Calculations on atomic N adsorbed on Mo(110) precovered with 1.1 PhMe per nm² (A = 1.75 nm²) with RPBE//rev-vdW-DF2 (remark: the same calculation in rev-vdW-DF2 missed its lab check on clean surfaces) yield a ΔE_f [NH3(g)/H2(g) reference] of -0.58 eV.
With HISS, we obtain for N_O near the SiO2/Si3N4 interface (5.2 Å into the amorphous SiO2 from interface 2, at a site bonded to 2 Si, Fermi level at the VBM of amorphous Si3N4, against N2 molecules and O2 molecules) (remark: one site in one model; not converged with the cell's size; not checked against measurements) an E^f (q = -1) of 7.01 eV.
With RPBE//rev-vdW-DF2, we obtain for additional O atom adsorbed on the Si-terminated (112) surface of tetragonal WSi2 carrying 12.1 preadsorbed O per nm² (A = 1.24 nm²) (remark: the same calculation in rev-vdW-DF2 missed its lab check on clean surfaces; the surface itself rearranges; the layer rearranges into a higher form than its reference, and a lower one may exist; may include a further rebuilding of the surface) a ΔE_f [H2O(g)/H2(g) reference] of -0.59 eV and a weakening of adsorption relative to the clean surface (positive if weaker) of -0.04 eV.
With optB88-vdW//rev-vdW-DF2, we obtain for cyclo[CCHCHCHCH] adsorbed on Si-terminated MnP-type RhSi(011) (axes b < a < c) precovered with 15.2 Si per nm² (1.58 nm² cell) (remark: the same calculation in rev-vdW-DF2 missed its lab check on clean surfaces) a ΔE_f [CH4(g)/H2(g) reference] of 5.14 eV and a weakening of adsorption relative to the clean surface (positive if weaker) of -0.41 eV.
Calculations on a Si vacancy near the interface of SiO2 on the (1-100) face of 4H-SiC (2.8 Å into the 4H-SiC from interface 1, at a site bonded to 4 C, Fermi level at the VBM of 4H-SiC, against Si) with HSE06 (remark: one site in one model; the defect moves or rebonds away from this site; not checked against measurements) yield an E^f (q = +2) of 4.27 eV, an E^f (q = +1) of 5.43 eV and an E^f (q = 0) of 7.49 eV.
Calculations on HfCpNCl adsorbed on Hf/N-terminated HfN(100) with optB88-vdW//rev-vdW-DF2 (remark: the same calculation in rev-vdW-DF2 missed its lab check) yield a ΔE_f (vs. Hf(s), CH4(g), HCl(g), NH3(g), H2(g)) of 0.62 eV.
With optB88-vdW//rev-vdW-DF2, we obtain for SiH2Cl adsorbed on Si-terminated CoSi2(111) precovered with 2.7 Me-amd per nm² (1.49 nm² cell, Me-amd: N,N'-dimethylacetamidinate) (remark: the same calculation in rev-vdW-DF2 missed its lab check on clean surfaces; the layer has a lower arrangement that the search missed) an E_form (ref. SiH4(g), HCl(g), H2(g)) of -2.33 eV.
With r2SCAN, we obtain for a near-interface hydrogen interstitial in a-Al2O3/bixbyite-In2O3(001) (0.6 Å into the amorphous Al2O3 from interface 2, bonded to 1 O at charge +1, bonded to 2 Al at charge -1, Fermi level at the VBM of bixbyite In2O3, against H2 molecules) (remark: one site in one model; its depth differs with its charge; not checked against measurements) an E^f (q = -1) of 3.82 eV.